DFT results

crystal & space group & theory & remark & net magnetic moment μ [Bohr magnetons per atom] \\
\hline
O'3-NaNiO2 & C2/m, #12 & r2SCAN & not the ground state & 0.00 \\
Cr2OTeI2 & Pmm2, #25 & HSE06 & - & 1.03 \\